intermetallic Ca₂NiAg (P2/m, No. 10) by r2SCAN -> density 3.99 g/cc, energy above the lowest-energy combination of other phases 43 meV per atom, cohesive energy 3.09 eV/atom, density of states at the Fermi level 0.60 per eV per atom
SrGaSn5 (R3m) by r2SCAN -> heat of formation -0.25 eV/atom
MgScSbO₅ (P2₁/c, No. 14) by r2SCAN+rVV10 -> volume per atom 11.6 A^3/atom
Cs2K2PtC2I2 (C2/m) by HSE06 -> calculated energy band gap 1.72 eV
BaMn₂OSe₂ (P4/mmm, No. 123) by r2SCAN -> volume per atom 20.9 A^3/atom
NaInGe (sodium indium germanide) (P4/nmm, No. 129), (001)-oriented surface by r2SCAN -> WF 2.60 eV
CuTaWO₇ (copper tantalum tungsten oxide) (P2₁/c, No. 14) by r2SCAN+rVV10 -> maximum magnetic moment on an individual atom 0.96 μ_B, magnetization 0.00 T, min(E_non-FM) − E_FM -66 meV per magnetic atom
W3CrPt8 (Cmmm) by r2SCAN+DMFT at 600 K with a fixed double counting, paramagnetic -> DMFT spectral gap in the paramagnetic state 0.0 eV, instantaneous on-site magnetic moment m_inst (DMFT) 2.5 μ_B, local magnetic moment at long times in dynamical mean-field theory 1.46 μ_B
YAu₃P₂ (yttrium gold phosphide) (Fd3̄m, No. 227) by r2SCAN+rVV10 -> density 10.60 g/cc, energy above the lowest-energy combination of other phases 161 meV per atom, cohesive energy 4.32 eV/atom, density of states at the Fermi level 0.32 per eV per atom
CuIn₂GeO₆ (P2₁, No. 4) by r2SCAN -> heat of formation -1.61 eV/atom
L10 MnAl by r2SCAN -> maximum magnetic moment on an individual atom 3.16 μ_B, magnetization 0.00 T, abs((N_↑ − N_↓)/(N_↑ + N_↓)) at E_F 0.00 %, min(E_non-FM) − E_FM -48 meV per magnetic atom [expt.: MnAl (L1_0, P4/mmm): saturation magnetisation 0.704 T; MnAl (τ, P4/mmm): ordered moment 1.94 μB (for Mn)]
P2S7 (P-1) by r2SCAN+rVV10 -> volume per atom 23.9 A^3/atom
Al9P (Cmc21), no spin by r2SCAN -> density 2.64 g/cc, cohesive energy 3.62 eV/atom, density of states at the Fermi level 0.329 per eV per atom
intermetallic Li₈AgBi₃ (P6₃/mcm, No. 193) by r2SCAN+rVV10 -> density 5.20 g/cc, energy above the lowest-energy combination of other phases 25 meV per atom, cohesive energy 2.51 eV/atom
S (P2/c, No. 13), spin polarisation off by r2SCAN+rVV10 -> density 2.18 g/cc, cohesive energy 3.04 eV/atom [expt.: S (Fddd): cohesive energy 66.1 kcal/mol (0 K); S (phase not stated): density 2 g/cm³ (293 K, lower of two allotrope values)]
MnO (I-4m2), (213) surface by r2SCAN+U (remark: may be polar) -> surface formation energy 1.32 J/m2